[r²SCAN] LaAuOF2 (space group Pnma): ΔH_f = -2.8 eV/atom